interstitial O2 in amorphous In-Zn-O (In:Zn = 1:3) (at a site beside a void where it rests at charge 0 as a triplet O2 molecule, with O bonded to no metal, and O bonded to Zn at 2.47 Å) was studied in HISS (remark: a learned potential made the glass; not checked against measurements, and a related check on crystals missed; one site in one model), where its E_CBM - E(0/-1) equals 0.99 eV.
Within r2SCAN+rVV10, adsorbed HfCl4 on β-Si3N4(0001) terminated with 6.0 Cl plus 6.0 NH per nm² (coverage 0.67 per nm², intact) (remark: not checked against measurements) is found to have a ΔE_ads (negative means binding) of -0.33 eV.
Within transition-state theory on optB88-vdW//r2SCAN+rVV10, the reaction Ru(cymene)(chd) → Ru(cymene)* + chd* (Ru(cymene)(chd) = (1,3-cyclohexadiene)(p-cymene)ruthenium) at a full inhibitor layer of acetylacetone (enol) (bound by Hacac → C5H7O2* + ½ H2; 2.5 per nm²) on bare Ru(0001) (1.57 nm² cell, gas at 10 Pa) (remark: not checked against measurements; from a constrained structure, not a true saddle; its electronic state is in doubt; the inhibitors move aside, over an unknown barrier; with estimated vibrations) is found to have a log10 of the first-order rate constant for reaction of the adsorbed species, in s⁻¹, at 250 °C of -21.0.
Within RPBE//rev-vdW-DF2, the surface reaction BH3* + Cl* ⟶ BH2* + HCl* on the Mo(110) slab (remark: not checked against measurements) is found to have a reaction energy with each species adsorbed separately of 2.07 eV.
Within r2SCAN+rVV10 on rev-vdW-DF2 geometries, an ordered monolayer of the amine C18H39N (R-NH2 → RNH2*, R = octadecyl) on bare Cu(100) (remark: not checked against measurements; a small difference, which magnifies errors; at one density or more, not every molecule is bonded to the surface) is found to have a ΔE_rxn per additional molecule for a coverage change from 4.51 to 5.26 nm⁻² (exothermic if negative) of -2.2 eV.
an isolated pair of neutral Ne and S atoms (lowest electronic state found, classical scattering by the repulsive part of the potential, by centre-of-mass energy) was studied in scalar-relativistic r2SCAN (remark: not checked against measurements), where its momentum transfer cross-section σmt at a collision energy of 100 eV equals 2.22 Å², its momentum transfer cross-section σmt at a collision energy of 300 eV equals 1.29 Å², its momentum transfer cross-section σmt at a collision energy of 1000 eV equals 0.575 Å² and its momentum transfer cross-section σmt at a collision energy of 3000 eV equals 0.228 Å².
A Ga atom (bonded to 4 O at 1.80 to 1.91 Å) in amorphous Ga-Zn mixed oxide with a molar Ga-to-Zn ratio of 1:2 (defect-free, quenched sample 2) was studied in LAK on r2SCAN geometries (remark: such values missed their lab check; a learned potential made the glass), where its NQCC C_Q for Ga-71 equals -19.0 MHz.
Substitutional silicon on the zirconium site in baddeleyite (ZrO2) (charge +1, spin 1/2, about C1 symmetry, nucleus: Zr with 7 O at 2.04 to 2.30 Å, 3.51 Å from the atom with the most spin) was studied in HSE06 (remark: the isotropic part is numerically unsure by about 3 MHz; the isotropic part lacks core polarization), where its ⁹¹Zr principal hyperfine coupling constant of smallest magnitude equals 2.23 MHz, its intermediate-magnitude principal value of the ⁹¹Zr hyperfine tensor equals 3.06 MHz and its ⁹¹Zr hyperfine interaction tensor eigenvalue of greatest magnitude equals 3.34 MHz.
cyclo[C(CHCH3)CHCHCHCH]* on Al-terminated RuAl(100) was studied in detailed balance with unit sticking on rev-vdW-DF2 (remark: this method missed its lab check on binding energies), where its log10 of the desorption rate constant in s⁻¹ at 200 °C equals -9.2, its log10 of the desorption rate constant in s⁻¹ at 300 °C equals -4.4 and its log10 of the desorption rate constant in s⁻¹ at 400 °C equals -1.0.
Within ωB97M-V//ωB97X-D3(BJ), Rh(acac)(CO) + SiH2Cl2 → Rh(SiH2Cl)(acac)Cl(CO) (gas-phase oxidative addition) (acac: acetylacetonate) is found to have a κ_Eck at 100 °C for the highest-lying TS of 1, a κ_Eck at 200 °C for the highest-lying TS of 1, a κ_Eck at 300 °C for the highest-lying TS of 1 and a κ_Eck at 400 °C for the highest-lying TS of 1.
Within PBE0-D3(BJ)//ωB97X-D3(BJ), dissociative electron attachment to gas-phase CuI2 yielding I⁻ and CuI (remark: not checked against measurements; the double hybrid and the other functionals disagree) is found to have a thermodynamic energy threshold E_thr at 0 K of -1.06 eV.
gaseous Zr(OH)⁻ (triplet, anion of: hydroxozirconium) was studied in ωB97M-V//ωB97X-D3(BJ) (remark: the singlet is spin-contaminated, so the true gap is probably about twice this), where its singlet–triplet splitting ΔEST (singlet minus triplet, no ZPE) equals 0.29 eV.
Within r2SCAN + T-matrix and Boltzmann transport, nickel at an interstitial site in zinc-blende GaAs (space group F-43m) (neutral, 1e20 defects/cm³) (remark: this method missed its lab check) is found to have a ⟨τph-def⁻¹⟩ at 0.5 THz of 0.024 ns⁻¹, a ⟨τph-def⁻¹⟩ at 1 THz of 0.67 ns⁻¹, a ⟨τph-def⁻¹⟩ at 1.5 THz of 13 ns⁻¹, a ⟨τph-def⁻¹⟩ at 2 THz of 72 ns⁻¹, a ⟨τph-def⁻¹⟩ at 3 THz of 77 ns⁻¹ and a ⟨τph-def⁻¹⟩ at 4 THz of 12 ns⁻¹.
Within HSE06 on r2SCAN geometries, an O atom (bonded to 2 In, 1 Ga and 1 Zn; 3.31 Å from the defect) at interstitial H (charge -1; as a hydroxyl; nearest metals Ga at 2.4 Å, Ga at 2.4 Å, In at 2.6 Å, In at 2.6 Å and Ga at 3.0 Å) in In-Ga-Zn oxide (amorphous, 1:3:2 metal atomic ratio) (remark: such values missed their lab check; a learned potential made the glass; it may ionize in a larger cell; metals trap two of the electrons, and in HSE06 such forms are almost never as stable as charge +1) is found to have a C_Q(¹⁷O) of 4.26 MHz.
the gas-phase dissociative ionization e⁻ + AsPhCl2 → AsCl2⁺ + Ph + 2 e⁻ was studied in B2GP-PLYP-D3(BJ)//ωB97X-D3(BJ) (remark: not checked against measurements), where its thermodynamic energy threshold E_thr at 0 K equals 11.78 eV.
Within HSE06 on r2SCAN geometries, an In atom (bonded to 5 O at 2.09 to 2.19 Å) in amorphous In-Zn mixed oxide with a molar In-to-Zn ratio of 1:1 (defect-free, quenched sample 3) (remark: such values missed their lab check, which had only other elements; a learned potential made the glass; the sign means little, as η is near 1) is found to have a ¹¹⁵In quadrupolar coupling constant C_Q of 153 MHz.
Titanium at an interstitial site in corundum (Al2O3) was studied in r²SCAN (remark: the spin is unsure; a lower state may be missing), where its number of singly occupied orbitals in the 0 charge state equals 2 and its on-site magnetic moment of Ti in the 0 charge state, integrated over the PAW sphere equals 1.51 μB.
the reaction BC* → B* + C* on Al/Sc-terminated Al3Sc(111) was studied in rev-vdW-DF2 (remark: this method missed its lab check), where its barrier height from the adsorbed reactant to the transition state equals 1.02 eV.
Within r2SCAN+rVV10, AlMe2Cl adsorbed on bare CoSi2(111), ending in a Si-Co-Si trilayer (coverage 0.91 per nm², intact) (remark: at best metastable, as a reacted form is lower in r2SCAN+rVV10) is found to have a slab deformation energy of 0.08 eV, an energy cost of distorting the adsorbate from its free geometry to its adsorbed geometry of 1.49 eV, an interaction energy of adsorbate and substrate frozen in their adsorbed geometries of -2.95 eV and an E_ads,nl (nonlocal dispersion part of the adsorption energy) of -0.42 eV.
A Cl atom (bonded to Si of the surface) of the adsorbed product of the step HfCl4 → HfCl3* + Cl* on clean Si(100)-p(2×2) with buckled dimers (coverage 0.85 per nm²) was studied in r2SCAN+rVV10 (remark: the product may have lower forms), where its Cl–Si(surf) bond length equals 2.08 Å and its z − z(top heavy atom of the adsorbate-free surface) equals 1.6 Å.
Within CCSD(T)//ωB97X-D3(BJ), gaseous CF2I2 (name: difluorodiiodomethane) is found to have an ionisation energy (vertical) of 9.68 eV.
Within r²SCAN, an O atom (bonded to 2 In and 1 Zn; 2.51 Å from the defect) at interstitial H (charge -1; as a hydroxyl; nearest metals Ga at 2.4 Å, Zn at 2.5 Å, Zn at 2.5 Å, In at 2.6 Å and In at 3.1 Å) in reduced-density amorphous InGaZnO4 (ρ = 5.24 g cm⁻³) (remark: not checked against measurements; a learned potential made the glass; metals trap two of the electrons, and in HSE06 such forms are almost never as stable as charge +1; includes a lasting rearrangement of the glass; without the cell's charged background, about 0.2 eV higher per unit of positive charge; with the core hole its sign may differ) is found to have an initial-state O 1s core-level shift (CLS) from the mean O binding energy in the defect-free film of -0.39 eV and a change in the atom's initial-state O 1s binding energy on introducing the defect of -0.20 eV.
Within HSE06 on r2SCAN geometries, a Zn atom (neighbours O at 1.99, 2.04, 2.09, 2.11 and 2.15 Å; nearest metal Zn at 3.01 Å; 3.95 Å from the defect) at interstitial H (charge 0; as H on metal; nearest metals Zn at 1.8 Å, Zn at 1.8 Å, Zn at 2.6 Å, Zn at 2.7 Å and Zn at 3.1 Å) in amorphous Ga-Zn mixed oxide with a molar Ga-to-Zn ratio of 1:5 (remark: a learned potential made the glass; the structure isn't a minimum in HSE06; this form is never the stable one in HSE06) is found to have a s-channel spin population in the atom's projector augmented-wave sphere of -0.002 electrons, an on-site p spin magnetisation within the PAW radius of -0.001 electrons and an atomic d spin population ρd within the PAW radius of 0.006 electrons.
interstitial Al in amorphous W50Si20N30 (relaxed from the largest voids, mean over sites) was studied in RPBE on r2SCAN geometries (remark: not checked against measurements; a learned potential made the glass; the glass settled further at some sites), where its solution energy with bulk aluminum as the reference state equals -0.05 eV.